- bare Cu(111) slab, surface Cu atom (bonded to 9 Cu, and to W of the adsorbate; 0.1 Å below the adsorbate-free surface's top heavy atom; one of 2 alike) beside the adsorbed product of the step W(CO)5* → W(CO)4* + CO* (earlier: W(CO)6 dissociates at its bond to CO), at a coverage of 1.14/nm²: RPBE ΔSCF on r2SCAN+rVV10 geometries (remark: its lab check passed, but had no case like this; the product may have lower forms) EB(Cu 2p3/2) (EF = 0, calibrated to one experimental line) 932.73 eV, ΔEB(Cu 2p3/2) relative to the substrate line -0.09 eV